Computed values

Ga in place of one Ti atom 1.3 Å below the Al-terminated Al3Ti(110) surface, Ga relaxes off the site / rev-vdW-DF2 (remark: this method missed its lab check on pure metals) / ΔE_sub (Ga from GaH3(g) − 3/2 H2(g), Ti to Ti(s)): 0.11 eV / energy of the impurity at this site relative to the same kind of site 4.0 Å deep (negative means more stable here): -0.15 eV
Zr_Al in RuAl(100) (Al termination, depth 2.8 Å) / BEEF-vdW on rescaled rev-vdW-DF2 geometries (remark: the same calculation in rev-vdW-DF2 missed its lab check on pure metals) / E_sub (Zr replacing Al, solid Zr and Al as references): 0.06 eV / energy of the impurity at this site relative to the same kind of site 5.8 Å deep (negative means more stable here): 0.12 eV
substitutional Ru at a site 2.5 Å below the Cu(110) surface / rev-vdW-DF2 (remark: this method missed its lab check on pure metals) / E_sub (Ru replacing Cu, solid Ru and Cu as references): 1.15 eV / energy of the impurity at this site relative to the same kind of site 3.7 Å deep (negative means more stable here): 0.22 eV
N in place of one Ir atom in the top plane of the stepped Ir(211) surface, N relaxes off the site / RPBE on rescaled rev-vdW-DF2 geometries (remark: the same calculation in rev-vdW-DF2 missed its lab check on pure metals) / ΔE_sub (N from NH3(g) − 3/2 H2(g), Ir to Ir(s)): 1.19 eV / energy of the impurity at this site relative to the same kind of site 4.6 Å deep (negative means more stable here): -3.56 eV
I in place of one Si atom 3.5 Å below the Ni-terminated δ-Ni2Si(100) surface, axes b < a < c, I relaxes off the site / BEEF-vdW on rescaled rev-vdW-DF2 geometries (remark: the same calculation in rev-vdW-DF2 missed its lab check on pure metals; the clean slab may be magnetic; a host atom moved far off its site) / substitution energy of I for Si (I referenced to gas-phase HI minus ½ H2, Si to solid Si): 3.66 eV
Sb in place of one Si atom 6.1 Å below the Si-terminated CoSi2(111) surface / BEEF-vdW on rescaled rev-vdW-DF2 geometries (remark: the same calculation in rev-vdW-DF2 missed its lab check on pure metals; the thin clean slab is slightly more stable with its upper planes slid) / ΔE_sub (Sb from SbH3(g) − 3/2 H2(g), Si to Si(s)): 0.39 eV
stepped Ru(10-15) with one Ru atom at a depth of 0.8 Å replaced by Ga / r2SCAN+rVV10 on rescaled rev-vdW-DF2 geometries (remark: the same calculation in rev-vdW-DF2 missed its lab check on pure metals) / ΔE_sub (Ga from GaH3(g) − 3/2 H2(g), Ru to Ru(s)): -2.99 eV / energy of the impurity at this site relative to the same kind of site 3.9 Å deep (negative means more stable here): -1.24 eV
one ruthenium atom incorporated on the nickel sublattice of NiAl at 4.2 Å below the Al/Ni-terminated (110) face / r2SCAN+rVV10 on rescaled rev-vdW-DF2 geometries (remark: the same calculation in rev-vdW-DF2 missed its lab check on pure metals) / formation energy of substitutional Ru on the Ni site, referenced to solid Ru and ferromagnetic solid Ni: -0.11 eV